Computed values

orthorhombic Al2FeMn (Pmmm) / r2SCAN / energy width of the hyperbolic regime: 0.00 eV / C*: 2 / perceptual lightness L*: 75 / a* value: 1 / CIELAB yellow-blue coordinate b*: -1 / lowest principal plasma energy: 2.73 eV
trigonal BNSb3 (P-3) / r2SCAN / energy width of the hyperbolic regime: 0.00 eV / C*: 6 / perceptual lightness L*: 83 / a* value: 0.00 / CIELAB yellow-blue coordinate b*: -6 / lowest principal plasma energy: 0.00 eV
cubic MoRe2Ti (Fm-3m) / r2SCAN / energy width of the hyperbolic regime: 0.00 eV / C*: 2 / perceptual lightness L*: 80 / a* value: 1 / CIELAB yellow-blue coordinate b*: 0.0 / lowest principal plasma energy: 3.93 eV
hexagonal AlZn (P6_3/mmc) / r2SCAN / energy width of the hyperbolic regime: 0.00 eV / C*: 1 / perceptual lightness L*: 96 / a* value: 0.00 / CIELAB yellow-blue coordinate b*: 1 / lowest principal plasma energy: 7.87 eV
Ca2LaIr (Pnma) / r2SCAN / energy width of the hyperbolic regime: 0.00 eV / C*: 4 / perceptual lightness L*: 76 / a* value: 1 / CIELAB yellow-blue coordinate b*: 3 / lowest principal plasma energy: 1.55 eV
trigonal LuMn2PbTe8 (P3m1) / r2SCAN+rVV10 / energy width of the hyperbolic regime: 0.00 eV / C*: 4 / perceptual lightness L*: 75 / a* value: 2 / CIELAB yellow-blue coordinate b*: -4 / lowest principal plasma energy: 0.25 eV
cubic Ca4InPb3 (Im-3m) / r2SCAN / energy width of the hyperbolic regime: 0.00 eV / C*: 24 / perceptual lightness L*: 84 / a* value: 3 / CIELAB yellow-blue coordinate b*: 24 / lowest principal plasma energy: 6.48 eV
tetragonal Pd5SZn (P4/mmm) / r2SCAN / energy width of the hyperbolic regime: 0.00 eV / C*: 4 / perceptual lightness L*: 82 / a* value: 1 / CIELAB yellow-blue coordinate b*: 4 / lowest principal plasma energy: 2.67 eV
Li4ZrGa6Al9 (R-3m) / r2SCAN / energy width of the hyperbolic regime: 0.00 eV / C*: 1 / perceptual lightness L*: 89 / a* value: 1 / CIELAB yellow-blue coordinate b*: 0.0 / lowest principal plasma energy: 4.98 eV
tetragonal Cu2GeNa4S2Sb (I4/mmm) / r2SCAN / energy width of the hyperbolic regime: 0.98 eV / C*: 22 / perceptual lightness L*: 73 / a* value: 0.00 / CIELAB yellow-blue coordinate b*: 22 / lowest principal plasma energy: 0.87 eV
cubic N4SiTa3 (Pm-3m) / r2SCAN / energy width of the hyperbolic regime: 0.00 eV / C*: 6 / perceptual lightness L*: 87 / a* value: 1 / CIELAB yellow-blue coordinate b*: 6 / lowest principal plasma energy: 8.97 eV
CaAl3 (Pm-3m) / r2SCAN / energy width of the hyperbolic regime: 0.00 eV / C*: 3 / perceptual lightness L*: 91 / a* value: -3 / CIELAB yellow-blue coordinate b*: -1 / lowest principal plasma energy: 6.19 eV
monoclinic S5Sc4SiZr2 (C2/m) / r2SCAN / energy width of the hyperbolic regime: 0.00 eV / C*: 13 / perceptual lightness L*: 66 / a* value: 13 / CIELAB yellow-blue coordinate b*: 1 / lowest principal plasma energy: 2.26 eV
orthorhombic Bi2Li (Pnnm) / r2SCAN / energy width of the hyperbolic regime: 0.26 eV / C*: 5 / perceptual lightness L*: 81 / a* value: -5 / CIELAB yellow-blue coordinate b*: 0.0 / lowest principal plasma energy: 2.94 eV
Na4AgAu (P4/mcc) / r2SCAN+rVV10 / energy width of the hyperbolic regime: 0.00 eV / C*: 4 / perceptual lightness L*: 90 / a* value: 1 / CIELAB yellow-blue coordinate b*: 4 / lowest principal plasma energy: 4.38 eV
tetragonal InLa2Ni2 (P4/mbm) / r2SCAN / energy width of the hyperbolic regime: 0.00 eV / C*: 1 / perceptual lightness L*: 80 / a* value: 1 / CIELAB yellow-blue coordinate b*: 1 / lowest principal plasma energy: 3.36 eV